NNbOPd (P4/nmm), same cell size and shape as NbNiNO / PBEsol+DMFT (remark: doubtful: differences from other cells or methods may come from unequal k-meshes, smearings or other settings) / mass enhancement of the quasiparticles 1.008